Computed values

Crystal, Space group, Theory, Magnetization M [μB per atom]
Rb₂Te₂Br, I4/mmm, PBEsol, 0.00